DFT results

* Zn substituted on the Al site at the (211) twin boundary in CuAl$_2$ (θ phase), 2.71 solute atoms per nm²: r²SCAN (remark: may include another fault beside the boundary) nearest-neighbor Zn-Cu distance (shortest) 2.45 Å, nearest-neighbor Zn-Al distance (shortest) 2.52 Å, Bader charge q$_B$ of the Zn impurity -0.51 e, GB expansion along the plane normal, referenced to the clean GB -0.02 Å